Computed values

Crystal & Case & Theory & Remark & Absolute electrostatic potential energy difference between the vacuum regions on either side of the slab [eV] \\
\hline
vacuum-separated HfO$_2$ ($\bar{1}$11) slab containing 5 cation layers and constructed from the monoclinic structure (space group P21/c) & HF uptake: 4 per 44 Å² per face & LDA on r²SCAN+rVV10 geometries & not checked against measurements; sensitive to the arrangement of H & 0.00 \\
nonpolar o-phase (Pbcn) ZrO$_2$ (111) film with 5 layers of metal ions and vacuum on both sides & planes indexed using lattice constants 5.0, 5.6, 5.2 Å, after adsorption of 4 H$_2$O on each face of the 48 Å² cell & r²SCAN on r²SCAN+rVV10 geometries & not checked against measurements; the Pbcn crystal isn't quite a minimum; some molecules are loosely bound and turn easily; sensitive to the arrangement of H & 0.00 \\
free-standing (101)-oriented anatase TiO$_2$ film (I41/amd, 4 cation layers thick) & 2×1 lateral supercell (A = 39 Å²), top and bottom surfaces each carrying 4 HF & PBEsol on r²SCAN+rVV10 geometries & not checked against measurements; some molecules are loosely bound and turn easily; sensitive to the arrangement of H & 0.41 \\
free-standing (100) slab of tetragonal (P42/nmc) Hf$_{0.5}$Zr$_{0.5}$O$_2$ with 8 cation layers & indexed with a = 3.6 Å, b = 3.6 Å, c = 5.2 Å, Hf and Zr on alternating planes, each surface with 1 NH in place of O per 37 Å² & r²SCAN on r²SCAN+rVV10 geometries & not checked against measurements; the film left that phase as it relaxed, and what it became depends on the search; sensitive to the arrangement of H & 0.00 \\